ZrN(110) surface [Fm3̄m, no. 225], 16.2 Å slab, with a stepped cut in a cell of 4.59 × 6.49 Å, for the outermost N atom by DFT (r2SCAN) (remark: r2SCAN probably overstates the clean faces' magnetism) -> net Bader charge -1.84 e, d_min(N-Zr) 2.2 Å, on-site magnetic moment m 0.01 μ_B
hydroxylated wurtzite ZnO(101̄0), with 3.0 terminal OH, 3.0 bridging OH and 3.0 H₂O per nm² of surface, N atom (in C8H25HfN4; bonded to 2 C and Hf; one of 3 alike) of reacted Hf(NMe2)4 (turned into C8H25HfN4 (with H from the slab, on O)), coverage 0.75 per nm² by r2SCAN ΔSCF on r2SCAN+rVV10 geometries (remark: its lab check passed, but had no case like this; other products may be lower) -> N 1s core-level binding energy (CLBE, from the surface's pre-adsorption vacuum level, aligned to one measured peak) 402.34 eV
amorphous HfF4, ligand transfer F* + In(CH3)3 → CH3* + InF(CH3)2, which hands CH3 to a top Hf atom (originally bonded to 6 F), 1.39 nm² cell by HSE06-D3(BJ)//r2SCAN+rVV10 (remark: r2SCAN+rVV10 missed its lab check on barriers; no saddle was found; one site of one small amorphous model; the barrier from the intact adsorbed state is unknown) -> overall energy barrier, desorption included (largest energy rise from any state to any later state) 2.26 eV
amorphous SiO₂ with an OH coverage of 4.1 nm⁻², etch step (*O)3Si(OH) + HF(g) + NH3(g) → (*O)2SiF(OH) + *OH + NH3(g) (HF breaking the Si-O back bond, with NH3 as the proton's relay), at a site where one Si atom starts bonded to O at 1.59, O at 1.61, O at 1.64, O at 1.65 Å, 1.45 nm² cell by r2SCAN+rVV10 (remark: one patch of a glass that a learned potential made; one site of one small amorphous model; the surface is metastable, as it has a lower form) -> change in zero-point energy from the adsorbed state to the transition state -0.01 eV, zero-point energy correction to the transition-state energy, relative to the separated reactants 0.15 eV, ZPVE correction to ΔE_rxn (separated products relative to separated reactants) 0.07 eV
4H-SiC [P63mc], B on C's site next to Si on C's site, 4H polytype, charge +1, on the C site with 4 Si at 1.89 Å, atom: C with 4 Si at 1.89 to 1.91 Å, 3.3 Å from the defect by PBEsol ΔSCF on r2SCAN geometries (remark: such values missed their lab check) -> C 1s core-level shift relative to the same site in the perfect crystal 0.49 eV, C 1s core-level binding energy shift relative to the average over C sites in the perfect crystal 0.52 eV
cyclo[C(CO)CHCHCHCH]* on Ir(100) by r2SCAN+rVV10//rev-vdW-DF2 (remark: the same calculation in rev-vdW-DF2 missed its lab check) -> adsorption energy ΔE_ads (exothermic negative) -4.58 eV, formation energy relative to H₂O(g), CH₄(g) and H₂(g) 5.76 eV
Si(111)–OH at 100% coverage of the Si atop sites, band of the O-H stretch of OH bonded to Si (5 modes per cell) at the reacting site before the step O-H* + SiMe3(NMe2) → O-SiMe3* + HNMe2, 1.2 nm² cell by rev-vdW-DF2 (remark: an idealized termination) -> mean bond distance of the stretching bonds 0.976 Å
interstitial In atom in the vicinity of the a-Al₂O₃/a-InGaZn₄O₇ interface, 1.6 Å into the amorphous InGaZn4O7 from interface 2, bonded to 5 O at charge +3, bonded to 4 O + 1 Zn at charge +1 by hybrid DFT (HSE06) (remark: one site in one model; shallow levels aren't counted; includes a wider rearrangement of the stack; the defect moves or rebonds away from this site; its depth differs with its charge) -> stable defect charge from VBM to CBM of amorphous InGaZn₄O₇ 3 e
w-AlN, aluminum-site lithium, charge -1, spin 1/2, about C3v symmetry, nucleus: N with 3 Al at 1.89 Å and 1 Li at 2.37 Å, with the most spin by hybrid DFT (HSE06) -> site-projected net spin of p character (PAW sphere) 0.486 electrons
rutile GeO₂, aluminum–vacancy defect pair (Al_{Ge}–V_{O}), charge 0, spin 1/2, about C2v symmetry by PBEsol on HSE06 geometries (remark: this charge is never the stable one) -> total aluminum spin population 0.03 electrons, total germanium spin population 0.49 electrons, total oxygen spin population 0.48 electrons
non-crystalline Ga-Zn oxide of metal composition Ga:Zn = 5:1, Zn atom (neighbours O at 1.92, 2.00, 2.04 and 2.12 Å; nearest metal Ga at 3.08 Å; 2.84 Å from the defect) at interstitial H (charge +1; as a hydroxyl; nearest metals Ga at 2.3 Å, Zn at 2.4 Å, Zn at 2.8 Å, Ga at 3.0 Å and Ga at 3.3 Å) by LAK ΔSCF on r2SCAN geometries (remark: not checked against measurements; a learned potential made the glass; without the cell's charged background, about 0.2 eV higher per unit of positive charge) -> Zn 2p core-level shift (CLS) from the mean Zn binding energy in the pristine film 0.66 eV
O vacancy plus H close to the interface between orthorhombic-phase Hf₀.₅Zr₀.₅O₂(100) and amorphous SiO₂, 5.9 Å into the orthorhombic Hf0.5Zr0.5O2 from interface 1 by TASK (remark: one site in one model; shallow levels aren't counted; the passivant doesn't stay bonded at the defect; a nearby site is lower; a lower state of another sort isn't counted; its depth differs with its charge) -> favoured charge state with the Fermi level at the valence band edge of orthorhombic Hf₀.₅Zr₀.₅O₂ 3 e, lowest-energy charge state with the Fermi level at the conduction-band minimum of orthorhombic Hf₀.₅Zr₀.₅O₂ -1 e
gas-phase protolysis MoH2Cp2 + HN(CH3)2 → MoH(N(CH3)2)Cp2 + H2 by PW6B95-D3(BJ)//ωB97X-D3(BJ) (remark: the same calculation in ωB97M-V missed its lab check on transition metals' reaction enthalpies) -> 298 K reaction enthalpy 48.1 kJ mol⁻¹
initially bare α-MoO₃(010) with 0.8 × 10¹⁴ O atoms/cm² each replaced by 2 Cl, reaction O(surface) + Cl2(g) → 2 Cl(surface) + 1/2 O2(g), 1.29 nm² cell by r2SCAN+rVV10 (remark: not checked against measurements; a rebuilt layer, which a real surface needn't reach; the slab may be too thin) -> mean reaction energy between zero coverage and this coverage 1.10 eV
F_O at the 180° (213̄0) domain wall in wurtzite ZnO, an IDB* with a kink every 2½ cells, whose step moves those kinks, charge +1, one defect per 89 Å² of wall by LDA on r2SCAN+rVV10 geometries (remark: not checked against measurements; uncorrected for its images' field, which can attract the wall) -> ΔE‡ of the domain-wall step through the defect, easier direction 0.337 eV, energy barrier for the domain wall to step through the defect in the harder direction 0.339 eV, maximum cumulative energy rise as the domain wall passes the defect, easier direction 0.682 eV, ΔE_barrier for the DW to pass the defect, overall, harder direction 0.727 eV
amorphous indium gallium zinc oxide with an atomic ratio of In:Ga:Zn = 3:1:1, In atom (bonded to 5 O at 2.02 to 2.31 Å), defect-free, quenched sample 7 by r2SCAN with semicore states (remark: such values missed their lab check, which had only other elements; a learned potential made the glass) -> ¹¹⁵In quadrupole coupling C_Q (eQV_zz/h) 280 MHz
ZrB₂ [P6/mmm, no. 191], vacancy-mediated migration of rhodium, on Zr's site, paired with a vacancy of Zr by DFT (r2SCAN) -> net atomic charge of Rh from Bader analysis, lowest-energy state 0.07 e, magnetic moment of the rhodium atom in the minimum-energy configuration 0 μ_B, defect relaxation volume in the ground state -7.7 Å^3, d_min(Rh-B) in the lowest-energy configuration 2.38 Å, d_min(Rh-Zr) in the lowest-energy configuration 3.00 Å
F-43m ZnTe containing 2.8×10²⁰ cm⁻³ of Br_Te defects (1.56% of Te sites), periodic array of neutral dopants, at the undoped r2SCAN+rVV10 lattice, no spin-orbit coupling by DFT (r2SCAN) (remark: the same calculation in HSE06 missed its lab check) -> computed host band gap change from the same number of free electrons alone (jellium countercharge, no dopant atoms) -0.004 eV
rearranged form of amorphous HfO2 with F, then modified (O replaced by 2 F: 3.3 per nm²), recoil ejection of HfF5 from the surface, kick along the outward normal to the group HfF5 as a whole with ligands that it shared with its neighbours, which has 1 Hf-O, 1 Hf-F and 4 F-Hf bonds to the surface and whose Hf lies 2.21 Å below the highest atom, 1.19 nm² cell at 0 K by PBEsol on r2SCAN geometries (remark: not checked against measurements; a learned potential made the glass) -> unrelaxed removal energy of neutral HfF₅ (all atoms fixed) 13.56 eV
the aqueous cleavage of the In-O bond of In(OH)2(H2O)-OZn(OH)(H2O)2 (a cluster model of an oxide of In, Ga, Zn or Sn, such as IGZO or ITO) by H3PO4, 3 further explicit waters, etchant at 1 mol/L, a path on which the metal first binds the new group by ωB97M-V/C-PCM//B3LYP-D4 (remark: this method missed its lab check; the metal has fewer neighbors than in many solids, so may react far more easily than its film; the metal may hold too few waters; ωB97M-V's barriers on metals are below measured ones; forms with a further bridge, which can be much lower, were left out) -> activation free energy at 25 °C (largest rise from the reactants or any earlier minimum, on or off the pathway) 44.5 kJ mol⁻¹, base-10 logarithm of the per-bond Eyring rate in s⁻¹ at 25 °C and an etchant concentration of 1 mol L⁻¹ 5.0
Al₄Sb₃As [P4̄3m, no. 215], antimony-site nitrogen, an ordered alloy, in the growth that favours it most, with chemical potentials relative to the elements of -2.87 eV for N and 0 eV for Sb by r2SCAN+rVV10 with HSE06 band edges (remark: the defect may not keep this charge in a larger cell; not checked against measurements) -> defect formation energy at the valence band maximum (q = -1) 4.45 eV
rutile SnO₂ [P4₂/mnm, no. 136], nitrogen–hydrogen defect pair (N_{O}–Hᵢ), charge 0, Cs symmetry, local vibrational mode: the 4th highest of 4, in a phonon gap by DFT (r2SCAN) (remark: its lab check passed, but had no case like this) -> harmonic vibrational frequency 417 cm-1, harmonic wavenumber with deuterium substituted for the hydrogen atom of the defect 409 cm-1, harmonic vibrational frequency with the defect's ¹⁴N replaced by ¹⁵N 409 cm-1
MgO [Fm-3m], B on Mg's site next to Ti on Mg's site, charge +2, spin 1/2, about C1 symmetry, nucleus: Mg with 6 O at 2.07 to 2.24 Å, 2.94 Å from the atom with the most spin by hybrid DFT (HSE06) (remark: the isotropic part lacks core polarization) -> smallest-magnitude principal value of the ²⁵Mg hyperfine tensor -0.39 MHz, magnesium-25 hyperfine interaction along the principal axis of second-strongest coupling -0.40 MHz, principal value of A(²⁵Mg) with the greatest magnitude -0.91 MHz
the product complex of the gas-phase protolysis Hf(CH3O)4 + CH3SH → Hf(CH3O)3(CH3S) + CH3OH, singlet by PW6B95-D3(BJ)//ωB97X-D3(BJ) (remark: not checked against measurements) -> 298 K enthalpy referenced to the isolated reactants -7.8 kJ mol⁻¹
bare (111)-oriented Rh, band of the bend of CH bonded to two C and Rh (mixed with the C-C stretch of CH bonded to two C and Rh; the 3rd highest in wavenumber of 6 such; 2 modes per cell) at the reacting site before the step C5H5* + H* → CpH (earlier: CpH dissociates at a bond to H), 1.0 nm² cell by r2SCAN+rVV10 (remark: such values missed their lab check in r2SCAN+rVV10) -> harmonic vibrational frequency of the band's lowest mode 1044 cm-1, harmonic vibrational frequency of the band's highest mode 1056 cm-1
antiparallel bilayer of GaSe-type AlTe with its upper layer shifted 1/6 of the cell's long diagonal from AbbA AccA stacking, sites lettered from the bottom, anions in capitals, AbbA BaaB is at 1/3 by r2SCAN+rVV10 (remark: not checked against measurements) -> relative energy with respect to AbbA BaaB stacking 46.85 meV per unit cell, distance from the top atomic plane of the lower layer to the bottom atomic plane of the upper layer 4.040 Å
a single Al adatom at an A step (with a square microfacet), with Ti in every second site of its edge, of Al(111) by transition-state theory on PBEsol (remark: the same calculation in r2SCAN+rVV10 missed its lab check on barriers; probably depends on the cell's size; the added element's arrangement is assumed; the prefactor is assumed, and may be tenfold off; only a scale, as the barrier is under 3 kT) -> rate constant k(250 °C) per path for descent of the step by the exchange mechanism 8e+11 s⁻¹, rate constant k(400 °C) per path for descent of the step by the exchange mechanism 1.3e+12 s⁻¹
the reaction SiH2I2* → SiHI2* + H* on Si-terminated IrSi(011) (axes b < a < c) precovered with 19.1 Ir per nm², 1.57 nm² cell by rev-vdW-DF2 (remark: the saddle has no imaginary mode on a rigid slab; the surface itself rearranges) -> Si-H bond length in the transition state (breaking bond) 1.60 Å, net Bader charge on the adsorbate in the activated complex 0.33 e, ΔE_ZPE‡ for the forward reaction -0.06 eV
amorphous ZrO2 on amorphous Al2O3, O atom (bonded to 3 Zr at 2.06 to 2.29 Å; 3.2 Å from the defect's centre; 5.8 Å into the amorphous ZrO2 from the other interface) at an O vacancy (charge +1; spin moment 1 μB; 5.7 Å into the amorphous ZrO2 from the interface) in a stack by PBEsol ΔSCF on HSE06 geometries (remark: atoms' shifts narrowly missed their lab check; one small model of the interface; the mean of any spin-split line) -> O 1s XPS peak shift toward higher binding energy from the average position inside the amorphous ZrO₂ before the defect is introduced -0.06 eV
GaSb [F-43m], recoiling Ga atom, bonded to 4 Sb, 144-atom cell at 0 K, kicked along [0.27 -0.77 1], 48° from pointing at a bonded neighbour, on a line that passes 1.1 Å from the Ga atom 4.2 Å ahead, one trajectory after a recoil of 7.57 eV by r2SCAN molecular dynamics -> PKA displacement at t = 652.94 fs 5.41 Å
amorphous indium gallium zinc oxide with an atomic ratio of In:Ga:Zn = 10:1:1, O atom (bonded to 3 In and 1 Zn; 3.62 Å from the defect) at an O vacancy (charge +2; the missing O was bonded to 4 In; nearest metals In at 2.0 Å, In at 2.2 Å, In at 2.3 Å, In at 2.3 Å and Ga at 3.4 Å) by DFT (r2SCAN) (remark: such values missed their lab check; a learned potential made the glass; the sign means little, as η is near 1) -> ¹⁷O quadrupole coupling constant (C_Q) 2.80 MHz, asymmetry parameter η of the electric field gradient tensor 0.96
F-43m InSb containing 9.0×10²⁰ cm⁻³ of Ge_In defects (6.25% of In sites), periodic array of neutral dopants, at the undoped r2SCAN+rVV10 lattice, no spin-orbit coupling by TASK on r2SCAN geometries (remark: not checked against measurements; the sampled k-points may miss some valleys) -> Fermi energy measured from the bottom of the conduction band in the dopant-free host with as many added electrons and a uniform neutralizing background 1.116 eV